{"formula": "(112) MoHfN2 surface", "sg": "Pnma", "xc": "r2SCAN", "electron work function [eV]": 4.14}
{"formula": "NO3Br", "sg": "P2_12_12_1", "xc": "r2SCAN+rVV10", "formation energy [eV/atom]": -0.12}